Simulation summary

crystal; symmetry; system; method; remark; result
trigonal GeSi₂; No. 164; ε_biax = -3.6% in the (0001) plane; GGA-PBEsol; -; "lattice constant a 3.761 Å; lattice constant c 9.733 Å; density 3.588 g/cm³; mean distance to the nearest neighbour 2.338 Å; shortest distance from Ge to its first shell of neighbours 2.371 Å; longest distance from Ge to its first shell of neighbours 2.393 Å"
monoclinic Si₂GeO₆; No. 5; biaxially strained by +1.6% in the (010) plane, cell otherwise fixed; rigid-ion Morse (force field); -; lowest optical phonon at the zone centre (negative if imaginary) 124.4 cm⁻¹
MgZnO2; P3m1; +2.4% biaxial strain in the (0001) plane, other dimensions held; GGA-PBE; -; static permittivity 9
tetragonal Na₂La₂Si₃O₁₀; No. 139; -; r2SCAN+D3(BJ); -; energy of formation -3.0 eV per atom
Ga2AlSbAs2; Cm; -; MS2; doubtful: it includes the strain energy of another functional's geometry; energy of formation -0.3 eV per atom
Li2Ca4AgCd; R-3m; -; PET-MAD-S 1.6 (machine-learned potential); -; energy of formation -0.2 eV per atom
Hf6O; P-31c; +2% biaxial strain in the (0001) plane; GGA-PBEsol; -; volume 19 Å³ per atom
Zr6CN3; R3; -; r²SCAN; -; "lattice constant a 5.675 Å; lattice constant c 15.83 Å; density 6.785 g/cm³; mean distance to the nearest neighbour 2.274 Å; shortest distance from Zr to its first shell of neighbours 2.270 Å; longest distance from Zr to its first shell of neighbours 2.329 Å"
orthorhombic MoIn₂B₂; No. 44; -; DFT-LDA; doubtful: it includes the strain energy of another functional's geometry; energy of formation 0.4 eV per atom
orthorhombic WMoSe₄; No. 51; ε_biax = +3% in the (100) plane; PBE+D3(BJ); -; volume 21 Å³ per atom
beta-trisilicon tetranitride; -; biaxially strained by +3.6% in the (0001) plane, cell otherwise fixed; GFN1-xTB (tight binding); -; "energy relative to the unstrained cell 40.57 meV/atom; mean in-plane stress, positive in tension 14.81 GPa"
monoclinic Al₃BN₄; No. 6; under an applied pressure of 2 GPa; GGA-PBE; -; volume 9 Å³ per atom
tetragonal PrPtGa₃; No. 119; -; SevenNet-l3i5 (machine-learned potential); -; energy of formation -0.7 eV per atom
TaMoCo6; P4/mmm; +3% biaxial strain in the (001) plane; GGA-PBE; -; strain normal to the (001) plane -2.798 %
monoclinic AlBN₂; No. 6; ε_biax = +1.2% in the (001) plane; rev-vdW-DF2; -; volume 10 Å³ per atom
CdZn2S3; P3m1; -; PET-OMAD-S (machine-learned potential); -; volume 21 Å³ per atom
rhombohedral SrSi₂ (strontium disilicide); No. 166; -; r2SCAN+D4; -; density of states within about 0.2 eV of the Fermi level 0.158 states/eV per atom
Sn2SSe3; -; sheet; HSE06@PBE; doubtful; ionization potential 6.4 eV
VTe₂ (vanadium(IV) telluride); -; two-dimensional structure, biaxially strained in plane by +1%; HSE; doubtful: this k-mesh is coarse for a metal; work function 5.0 eV
AlB3N2P2; -; sheet, +3% biaxial strain in its plane; SCAN; doubtful; electron affinity 3.5 eV
monoclinic W₂Re₂SSe₇; No. 6; -; rVV10; -; energy of formation -0.3 eV per atom
orthorhombic La₃VO₆; No. 36; -; PBE+U; -; "lattice constant a 9.466 Å; lattice constant b 11.90 Å; lattice constant c 5.775 Å"
AlBNAs; R3m; -; r²SCAN; -; density of states within about 0.2 eV of the Fermi level 0.140 states/eV per atom
tetragonal Pb₂PdHgO₄; No. 123; -; DFT-LDA; doubtful: it relaxed to a cell whose proportions differ from the given one's by over 8%; density of states within about 0.2 eV of the Fermi level 0.185 states/eV per atom